{"formula": "CdHgZn3S5", "sg": "#160", "case": "biaxial ε∥ = +1.6%, (0001) plane", "xc": "DFT-r2SCAN", "lattice parameter a [Å]": 3.995, "lattice parameter c [Å]": 48.50, "D_calc [g/cm3]": 4.975, "mean nearest-neighbour distance [Å]": 2.394, "smallest first-neighbour distance of cadmium [Å]": 2.509, "longest Cd–neighbour distance in the first coordination sphere [Å]": 2.525}